intermetallic TaW₄Mo₃ [Pmmm, orthorhombic], V_W× center (next to 4 Mo and 4 Ta), 32-atom cell; DFT-r2SCAN; mean density of states in a window of roughly ±0.4 eV centred on E_F: 0.484 states/eV per atom
Cu₂GeS₂Se [Imm2, orthorhombic]; r2SCAN+D3(BJ)-ATM; mean density of states in a window of roughly ±0.4 eV centred on E_F: 0.077 states/eV per atom
intermetallic YbNi₄Au [F-43m, cubic], V_Ni× center, 24-atom cell; DFT-PBEsol (remark: doubtful); mean density of states in a window of roughly ±0.4 eV centred on E_F: 2.997 states/eV per atom; spin polarization ratio near the Fermi energy: -36.01 %; net μ_spin per cell: 6.275 μB
Si2CGe [Cm]; DFT-PBEsol; mean density of states in a window of roughly ±0.4 eV centred on E_F: 0.218 states/eV per atom
ScV2AlO6 [R3], neutral H interstitial, 40-atom cell; N12; mean density of states in a window of roughly ±0.4 eV centred on E_F: 0.455 states/eV per atom; spin polarization ratio near the Fermi energy: 98.80 %; net μ_spin per cell: 17 μB; largest on-site spin moment: 1.985 μB
intermetallic ScZrTiAl [P4/nmm, tetragonal], Zr_Ti× center, 32-atom cell; DFT-r2SCAN; mean density of states in a window of roughly ±0.4 eV centred on E_F: 0.952 states/eV per atom
titanium iridium germanide (Ti₂IrGe₂) [P4/mnc, tetragonal], V_Ir× center, 40-atom cell; optB88-vdW; mean density of states in a window of roughly ±0.4 eV centred on E_F: 0.744 states/eV per atom
lanthanum titanium oxide (La₃Ti₄O₁₂) [Amm2, orthorhombic], V_La× center (site 1 of 3), 38-atom cell; DFT-HSE06; mean density of states in a window of roughly ±0.4 eV centred on E_F: 0.325 states/eV per atom
Ba2Mg3AlGe4 [P-4m2], As substituting for Ge (site 1 of 3), 12.5% As; DFT-r2SCAN; mean density of states in a window of roughly ±0.4 eV centred on E_F: 0.189 states/eV per atom
intermetallic Mn₄ZnGa₁₉ [Cm, monoclinic]; DFT-r2SCAN; mean density of states in a window of roughly ±0.4 eV centred on E_F: 0.446 states/eV per atom; spin polarization ratio near the Fermi energy: -42.90 %; largest on-site spin moment: 2.970 μB
Ge2Si3C3 [Pm], neutral Ge vacancy (site 1 of 2), 32-atom cell; HISS; mean density of states in a window of roughly ±0.4 eV centred on E_F: 0.080 states/eV per atom
NiTi [I4/mmm]; DFT-PBEsol; mean density of states in a window of roughly ±0.4 eV centred on E_F: 1.188 states/eV per atom; spin polarization ratio near the Fermi energy: -0.57 %; largest on-site spin moment: 0.086 μB